Computed values

According to MACE-MPA-0 (machine-learned potential), a freestanding sheet of cobaltous chloride (in-plane εxx = εyy = +1.2%) has a lowest ω_opt(Γ) (< 0 if imaginary) of 141.9 cm⁻¹.
At the MACE-MPA-0+D3(BJ) (machine-learned potential) level, Cd1 Mg3 Te6 Zn2 (space group P3m1) shows a lowest ω_opt(Γ) (< 0 if imaginary) of 18.60 cm⁻¹.
According to MACE-MPA-0 (machine-learned potential), Bi2 Cu4 Na1 (space group R-3m) (remark: doubtful: it relaxed to a cell whose proportions differ from the given one's by over 8%) has a lowest ω_opt(Γ) (< 0 if imaginary) of 37.04 cm⁻¹.
At the GGA-PBEsol level, tin(IV) oxide (space group P6_222) shows a lowest ω_opt(Γ) (< 0 if imaginary) of -91.95 cm⁻¹, a mean electronic dielectric constant ε∞ of 3.082, a n∞ (orientational average) of 1.756 and an optical birefringence (extraordinary minus ordinary) of 0.022. As measured, SnO2 (P42/mnm) has a refractive index of 2 (mean index). As measured, SnO2 (cassiterite, P42/mnm) has a size of the birefringence of 0.096 (at 589 nm, mean value, natural mineral). As measured, SnO2 (rutile, P42/mnm) has an electronic permittivity of 4.
According to optB88-vdW, Al2 Co1 Ni1 (space group Fm-3m) has a lowest ω_opt(Γ) (< 0 if imaginary) of 188.1 cm⁻¹.
At the GGA-PBEsol level, Cd1 Ga4 O8 Zn1 (space group F-43m) (at p = 5 GPa) shows a lowest ω_opt(Γ) (< 0 if imaginary) of 126.0 cm⁻¹, a mean electronic dielectric constant ε∞ of 4.299, a n∞ (orientational average) of 2.074 and an optical birefringence (extraordinary minus ordinary) of 0.000.
According to MACE-MPA-0 (machine-learned potential), RuCo3 (space group Pm-3m) has a lowest ω_opt(Γ) (< 0 if imaginary) of 134.5 cm⁻¹.
According to MACE-MPA-0 (machine-learned potential), Al1 O3 V1 (space group R32) has a lowest ω_opt(Γ) (< 0 if imaginary) of 180.0 cm⁻¹.
At the PBE+D3 level, As1 Te1 (space group Fm-3m) ([111] axis strained uniaxially by +2.4%) shows a lowest ω_opt(Γ) (< 0 if imaginary) of 138.5 cm⁻¹.
At the GGA-PBE level, double perovskite Ba2CaTeO6 (at p = 12 GPa) shows a lowest ω_opt(Γ) (< 0 if imaginary) of -49.97 cm⁻¹ and a mean electronic dielectric constant ε∞ of 4.013.
At the SevenNet-0 (machine-learned potential) level, fluorite MgF2 (space group Fm-3m) shows a lowest ω_opt(Γ) (< 0 if imaginary) of 171.4 cm⁻¹.
At the PBE+D3(BJ) level, Mo1 S4 Sn1 (space group P-6m2) (biaxial ε∥ = +1%, (0001) plane) shows a lowest ω_opt(Γ) (< 0 if imaginary) of 27.18 cm⁻¹.
At the SevenNet-l3i5 (machine-learned potential) level, Ce1 Li2 (space group Fd-3m) shows a lowest ω_opt(Γ) (< 0 if imaginary) of 42.56 cm⁻¹.
According to r²SCAN, InGa5As6 (space group P3m1) (-1% uniaxial strain along [0001]) has a lowest ω_opt(Γ) (< 0 if imaginary) of 35.24 cm⁻¹.
At the SevenNet-l3i5 (machine-learned potential) level, Ni1 Pt1 Si1 (space group P6_3/mmc) shows a lowest ω_opt(Γ) (< 0 if imaginary) of -155.3 cm⁻¹.
At the GGA-PBE level, GeSn2N4 (space group I-42d) (at 8 GPa) shows a lowest ω_opt(Γ) (< 0 if imaginary) of 87.86 cm⁻¹.
According to optB88-vdW, In5 Zn1 (space group R32) has a lowest ω_opt(Γ) (< 0 if imaginary) of -32.73 cm⁻¹.
According to MACE-MPA-0 (machine-learned potential), Bi1 Cs1 Li6 O6 (space group R-3m) has a lowest ω_opt(Γ) (< 0 if imaginary) of 80.39 cm⁻¹.
At the vdW-DF level, Cd1 O3 Ta1 (space group Pm-3m) shows a lowest ω_opt(Γ) (< 0 if imaginary) of 67.36 cm⁻¹.
At the GGA-PBE level, Si1 Ti1 (space group Fm-3m) (biaxial ε∥ = -1.5%, (001) plane) shows a lowest ω_opt(Γ) (< 0 if imaginary) of 386.0 cm⁻¹.
At the PET-OMat-S (machine-learned potential) level, TiNiSi (space group F-43m) shows a lowest ω_opt(Γ) (< 0 if imaginary) of 292.8 cm⁻¹.
According to r²SCAN, lanthanum dihydride (space group Fm-3m) (with the lattice vectors of LuH2) has a lowest ω_opt(Γ) (< 0 if imaginary) of 1223 cm⁻¹.
According to PET-OMAD-S (machine-learned potential), willemite-II Si3N4 (space group I-43d) (+2% uniaxial strain along [111]) has a lowest ω_opt(Γ) (< 0 if imaginary) of 261.6 cm⁻¹.
At the GGA-PBEsol level, ordered NaCl0.8Br0.2 (space group R-3m) (biaxial ε∥ = -0.75%, (0001) plane) shows a lowest ω_opt(Γ) (< 0 if imaginary) of 46.25 cm⁻¹, a mean electronic dielectric constant ε∞ of 2.660, a n∞ (orientational average) of 1.631 and an optical birefringence (extraordinary minus ordinary) of -0.004.